Simulation summary

r2SCAN meta-GGA run on La2Co5Si4 (Fmmm) finished: minimum Co–Si interatomic distance = 2.23 Å, minimum La–Co interatomic distance = 3.19 Å
r2SCAN meta-GGA run on Ti3SnN2 (No. 194) finished: minimum Ti–N interatomic distance = 2.09 Å, minimum Ti–Sn interatomic distance = 2.92 Å
r2SCAN+rVV10 run on ordered Na0.6Li0.4I0.6Br0.4 (No. 139) finished: minimum Li–Br interatomic distance = 2.52 Å, minimum Na–Br interatomic distance = 2.98 Å, minimum Na–I interatomic distance = 3.10 Å
r2SCAN meta-GGA run on PbSc2NpO8 (Cmmm) finished: minimum Np–O interatomic distance = 2.02 Å, minimum Pb–O interatomic distance = 2.07 Å, minimum Sc–O interatomic distance = 2.09 Å
r2SCAN meta-GGA run on ZrPdIn2 (No. 123) finished: minimum Pd–In interatomic distance = 2.82 Å, minimum Zr–In interatomic distance = 3.11 Å
r2SCAN+rVV10 run on Al2Po3 (Imm2) finished: minimum Al–Po interatomic distance = 2.65 Å
r2SCAN meta-GGA run on SrZrPd2Sb2 (P-3m1) finished: minimum Pd–Sb interatomic distance = 2.71 Å, minimum Zr–Pd interatomic distance = 2.88 Å, minimum Sr–Sb interatomic distance = 3.38 Å
r2SCAN+U run on Na2WF6 (P42/mnm) finished: minimum W–F interatomic distance = 1.96 Å, minimum Na–F interatomic distance = 2.25 Å
r2SCAN meta-GGA run on Cr4GeC2As (No. 187) finished: minimum Cr–C interatomic distance = 2.03 Å, minimum Cr–As interatomic distance = 2.54 Å, minimum Cr–Ge interatomic distance = 2.66 Å
r2SCAN meta-GGA run on Na3Pb2NpS6 (No. 12) finished: minimum Np–S interatomic distance = 2.60 Å, minimum Na–S interatomic distance = 2.85 Å, minimum Pb–S interatomic distance = 2.93 Å
r2SCAN+U run on Li8Fe4O11 (P1) finished: minimum Fe–O interatomic distance = 1.85 Å, minimum Li–O interatomic distance = 1.93 Å
r2SCAN meta-GGA run on zirconium pyroarsenate (No. 58) finished: minimum As–O interatomic distance = 1.65 Å, minimum Zr–O interatomic distance = 2.06 Å
r2SCAN meta-GGA run on YVFe2 (P4/mmm) finished: minimum V–Fe interatomic distance = 2.55 Å, minimum Y–Fe interatomic distance = 3.05 Å
r2SCAN+rVV10 run on Sr(SH)Br (No. 186) finished: minimum H–S interatomic distance = 1.34 Å, minimum Sr–S interatomic distance = 2.94 Å, minimum H–Br interatomic distance = 3.04 Å
r2SCAN meta-GGA run on Ca2NAt (No. 194) finished: minimum Ca–N interatomic distance = 2.52 Å, minimum Ca–At interatomic distance = 3.37 Å
r2SCAN meta-GGA run on SrCoGa4 (No. 51) finished: minimum Co–Ga interatomic distance = 2.28 Å, minimum Sr–Co interatomic distance = 3.15 Å